First-principles data

1. CH3GeNO in Pnma, at a pressure of 6 GPa: rVV10 conduction-band effective mass 0.65 m_0
2. ZrIn2I6 in R-3: r²SCAN+rVV10 conduction-band effective mass 1.47 m_0
3. 2H-BaNiO3 in P63/mmc: PBEsol conduction-band effective mass 1.29 m_0
4. C4H4I2HgN2 in C2/c, keeping the C4H4Br2HgN2 lattice: GLLB-SC (remark: doubtful) conduction-band effective mass 1.46 m_0
5. beta-PbO in Pbcm, at 4 GPa: GLLB-SC conduction-band effective mass 0.30 m_0
6. FrCsAu6Se4 in C2/m, +2.4% biaxial strain in the (010) plane, other dimensions held: PBEsol (remark: doubtful) conduction-band effective mass 0.33 m_0
7. AgSrBaP in F-43m: HLE17 conduction-band effective mass 0.21 m_0
8. CuCNS in P63mc, -4.5% [11-20] uniaxial strain: mBEEF (remark: doubtful) conduction-band effective mass 0.86 m_0
9. SnTi2HfS8 in P3m1, at a pressure of 1 GPa: rVV10 (remark: doubtful: the gap is so narrow that the bands may be inverted) conduction-band effective mass 1.05 m_0
10. MgCN2 in R-3m, -1% [0001] uniaxial strain: r²SCAN+rVV10 conduction-band effective mass 0.95 m_0
11. NaAg3HfTe4 in P-43m: PBEsol conduction-band effective mass 0.57 m_0
12. C9H9ClO3 in P21, at a pressure of 1.5 GPa: LDA (remark: doubtful) conduction-band effective mass 5.38 m_0
13. Mg3P2O8 in Cmce, -1% biaxial strain parallel to (001): PBEsol conduction-band effective mass 0.44 m_0
14. AuSr2AsO6 in C2/m, -1.5% biaxial strain parallel to (010): PBEsol (remark: doubtful) conduction-band effective mass 3.35 m_0
15. SnAuAgO2 in C2/c: PBEsol conduction-band effective mass 0.41 m_0
16. In2Al4As5Sb in P3m1: r2SCAN conduction-band effective mass 0.10 m_0
17. ScO2 in C2/m, -2.4% biaxial strain parallel to (001): HSE06 (remark: doubtful: the k-points may have missed a band edge, or a crossing of bands) conduction-band effective mass 1.34 m_0
18. Cs3TeO4F in I4/mcm: r2SCAN conduction-band effective mass 0.64 m_0
19. WMg3N4 in C2/m, +0.5% biaxial strain parallel to (001): mBJ conduction-band effective mass 1.52 m_0
20. Bi2OS2 in P4/nmm: HSE06+D3(BJ) conduction-band effective mass 0.20 m_0
21. HfCa6S8 in Fm-3m, -3% [111] uniaxial strain: HSE06 conduction-band effective mass 0.54 m_0
22. TaAlBa2O6 in Fm-3m: BLYP conduction-band effective mass 0.87 m_0
23. ZnNa2SiTe4 in I-4: TASK conduction-band effective mass 1.28 m_0
24. CF5NS2 in P-1, +2% biaxial strain parallel to (100): r²SCAN+D3(BJ) conduction-band effective mass 3.19 m_0
25. pyrite-type SiN2, -1.2% [001] uniaxial strain: HSE06 conduction-band effective mass 0.61 m_0
26. C8H6IN in P-1: optB88-vdW conduction-band effective mass 3.02 m_0
27. LaCuF6 in R-3m: PBEsol (remark: doubtful) conduction-band effective mass 1.04 m_0
28. GaCaAsO in P63mc: PBEsol+D3(BJ) conduction-band effective mass 0.13 m_0
29. AuYO2 in P63/mmc, -3% [11-20] uniaxial strain: PBEsol conduction-band effective mass 0.46 m_0
30. Bi2Hg3S2Cl8 in C2/m, (100) in-plane biaxial strain of +1.6%, no out-of-plane cell relaxation: r²SCAN+D3(BJ) conduction-band effective mass 1.34 m_0
31. brookite (TiO2), (001) in-plane biaxial strain of +1.5%, no out-of-plane cell relaxation: PBEsol conduction-band effective mass 1.77 m_0; vs experiment: unstrained TiO2 (anatase, I41/amd): electron mass 1 m_e (smallest effective mass, slightly oxygen-deficient)
32. In3Hg2Li3Se8 in P-4: LDA conduction-band effective mass 0.12 m_0